Computed values

| Crystal | Symmetry | System | Theory | Result |
|---|---|---|---|---|
| ZrTiSi2 | Pmn21 | (100) surface, 5.6 Å film | optB88-vdW | mean density of states in a window of roughly ±0.2 eV centred on EF 0.552 states/eV per atom |
| CoAuIn2Al2 | R-3m | (11-20) surface plane, 4.2 Å thick layer | r²SCAN | mean density of states in a window of roughly ±0.2 eV centred on EF 0.597 states/eV per atom |
| MnFeNi2 | I-4m2 | - | LDA | mean density of states in a window of roughly ±0.2 eV centred on EF 0.693 states/eV per atom; mean magnitude of the group velocity on the Fermi surface 3.228 10⁵ m/s; spin polarisation in the vicinity of the Fermi level -36.36 %; largest on-site spin moment 3.475 μ_B |
| Ta2W3 | Fmmm | (010) surface plane, 4.6 Å thick layer | GGA-PBEsol | mean density of states in a window of roughly ±0.2 eV centred on EF 1.268 states/eV per atom |